DFT results

compound & symmetry & system & method & remark & result \\
\hline
baddeleyite (ZrO$_{2}$) & - & Zr-site Cu, charge +2, spin 3/2, about C1 symmetry, nucleus: Zr with 7 O at 2.04 to 2.36 Å, 2.36 Å from the atom with the most spin & DFT-HSE06 & not checked against measurements; a lower, rearranged state exists; the ground state is unsure & quadrupolar coupling constant of ⁹¹Zr -36.4 MHz; quadrupolar asymmetry parameter η$_{Q}$ 0.87 \\
HfZrO4 & Pc & F on O's site next to a vacancy of O, polar orthorhombic phase, Hf and Zr in alternate (001) planes, charge 0, spin 1/2, on the O site with 2 Hf and 1 Zr at a mean 2.11 Å and the O site with 2 Hf and 2 Zr at a mean 2.19 Å, about C1 symmetry, nucleus: Zr with 6 O at 2.07 to 2.25 Å, with the most spin & PBEsol on HSE06 geometries & not checked against measurements & quadrupolar coupling constant of ⁹¹Zr -22.4 MHz \\